PtVHf2 (P4/mmm, No. 123); rev-vdW-DF2; calculated band gap Eg: 0.00 eV